{"compound": "amorphous In-Ga-O with In:Ga = 2:1", "system": "In atom (neighbours O at 2.02, 2.03, 2.10 and 2.10 Å; nearest metal Ga at 3.14 Å; 2.27 Å from the defect) at an O vacancy (charge +2; the missing O was bonded to 3 In and 1 Ga; nearest metals In at 2.3 Å, Ga at 2.4 Å, In at 2.5 Å, In at 3.2 Å and Ga at 3.5 Å)", "method": "HSE06 on r²SCAN geometries", "remark": "such values missed their lab check, which had only other elements; a learned potential made the glass", "quadrupole coupling C_Q of ¹¹⁵In [MHz]": 342, "field-gradient asymmetry η": 0.46}